Compound & Symmetry & System & experiment & Method & Remark & Result \\
\hline
CdSeSnTe & #156 & - & - & PET-OMAD-S (machine-learned potential) & - & Voigt–Reuss–Hill shear modulus 6.86 GPa; Hill-averaged Young's modulus 19.23 GPa; elastic stiffness coefficient c$_{11}$ 53.54 GPa; elastic stiffness coefficient c$_{12}$ 50.02 GPa; elastic stiffness coefficient c$_{13}$ 14.76 GPa; elastic stiffness coefficient c$_{33}$ 44.03 GPa \\
willemite-II trisilicon tetranitride & - & - & Si3N4 (amorphous): electron mass = 0.5 m_e (film, approximate value) & GFN1-xTB (tight binding) & - & electron effective mass 0.76 m₀ \\
O$_8$TiZr$_3$ & #115 & at 2 GPa & - & rigid-ion Morse (force field) & doubtful & volume 10.7 Å^3/atom \\
HfNi$_3$Zr$_2$ & #38 & +2.4% uniaxial strain along [100] & - & DFT-PBE & - & longest Zr–neighbour distance in the first coordination sphere 2.746 Å; average lateral strain -0.933 % \\
HgS$_5$Zn$_4$ & #119 & - & - & DFT-PBE & - & theoretical E$_g$^dir 1.180 eV \\
Mn2HgTe3 & I-4m2 & - & - & DFT-r2SCAN & not the ground state & magnetic moment 1.67 μB/atom \\
BiMn$_2$SbSr & #156 & - & - & optB88-vdW & doubtful & mean density of states in a window of roughly ±0.2 eV centred on E$_F$ 0.284 states/eV per atom \\
TiNbGe2 & R-3m & - & - & DFT-PBEsol & - & volume 17.2 Å^3/atom \\